Relaxed structures from a DFT study of the reaction HF* → F* + H* on Si-terminated IrSi(011) (axes b < a < c) precovered with 10.2 F per nm²

They can include metastable forms and reference structures, such as a clean host or a free molecule. Learned potentials proposed many of the starting structures, and made any amorphous part.

A slab (F16Ir48Si48), relaxed in rev-vdW-DF2 with the first 48 atoms held:
112
Lattice="13.176 0 0 -5.5698 11.9409 0 0 0 25" pbc="T T F"
Si 6.923 2.416 6
Si -0.296 2.818 6
Si 2.237 5.401 6
Si 8.194 5.803 6
Si -2.449 8.386 6
Si 3.507 8.788 6
Si 6.04 11.371 6
Si -1.179 11.774 6
Ir 0.398 0.6 6.788
Ir 4.62 2.107 6.788
Ir 8.888 3.585 6.788
Ir -0.066 5.092 6.788
Ir 4.201 6.571 6.788
Ir 8.423 8.078 6.788
Ir -0.485 9.556 6.788
Ir 3.737 11.063 6.788
Ir 6.696 0.194 7.05
Ir 10.963 1.672 7.05
Ir 2.009 3.179 7.05
Ir 6.277 4.657 7.05
Ir -2.677 6.164 7.05
Ir 1.59 7.643 7.05
Ir 5.812 9.15 7.05
Ir -3.096 10.628 7.05
Si 2.703 0.961 7.837
Si 8.66 1.364 7.837
Si 11.193 3.947 7.837
Si 3.973 4.349 7.837
Si 6.506 6.932 7.837
Si -0.713 7.334 7.837
Si 1.82 9.917 7.837
Si 7.777 10.319 7.837
Si 12.434 0.724 8.916
Si 5.215 1.126 8.916
Si 7.747 3.709 8.916
Si 0.528 4.111 8.916
Si 3.061 6.694 8.916
Si 9.018 7.096 8.916
Si -1.625 9.68 8.916
Si 4.331 10.082 8.916
Ir 10.131 0.415 9.704
Ir 1.222 1.894 9.704
Ir 5.444 3.401 9.704
Ir 9.712 4.879 9.704
Ir 0.758 6.386 9.704
Ir 5.025 7.864 9.704
Ir -3.929 9.371 9.704
Ir 0.339 10.849 9.704
Ir 7.524 1.506 9.914
Ir 11.789 2.963 9.922
Ir 2.821 4.476 9.867
Ir 2.433 8.929 9.937
Ir 6.62 10.445 9.89
Ir -2.268 11.895 9.909
Ir 7.077 5.915 9.951
Ir -1.847 7.476 9.951
Si 3.518 2.272 10.662
Si -1.164 5.254 10.721
Si 7.344 8.226 10.666
Si 0.142 8.641 10.741
Si 2.622 11.228 10.68
Si 9.49 2.661 10.788
Si 4.764 5.656 10.784
Si -4.565 11.589 10.752
Si -3.278 8.411 11.84
Si 0.024 2.075 11.891
Si 6.22 2.389 11.876
Si 8.432 5.119 11.889
Si 1.533 5.447 11.868
Si 3.833 8.037 11.917
Si -0.835 10.973 11.888
Si 5.307 11.438 11.86
Ir 5.833 9.155 12.337
Ir 6.724 0.136 12.374
Ir 2.033 3.139 12.373
Ir -2.69 6.125 12.374
Ir 10.885 1.797 12.57
Ir 1.457 7.776 12.587
Ir -3.163 10.786 12.588
Ir 4.122 1.291 12.656
Ir 6.098 4.663 12.671
Ir 7.931 7.512 12.739
Ir -1.087 8.827 12.678
Ir 3.299 10.353 12.727
Ir 8.489 3.008 12.834
Ir -0.548 4.346 12.757
Ir 3.686 5.911 12.794
Ir 7.532 11.873 12.768
Si 1.907 1.003 13.666
Si 9.584 0.317 14.033
Si 4.832 3.072 14.043
Si 10.544 3.805 14.025
Si 0.209 6.274 14.033
Si 8.692 9.396 14.047
Si 1.744 9.361 14.298
F 10.043 5.339 14.528
F 8.37 1.04 14.847
Si 6.293 5.609 14.819
F 3.71 3.856 14.92
F -0.958 7.04 14.869
F 7.497 10.095 14.905
F 7.597 6.56 15.02
F 0.501 10.143 14.957
F 5.708 2.318 15.158
F 1.158 5.724 15.212
F 5.072 6.605 15.157
F -3.557 8.783 15.208
F 4.954 11.733 15.224
F 1.841 1.184 15.255
F 10.831 3.227 15.495
F 2.602 8.911 15.568
F 6.416 4.653 16.081
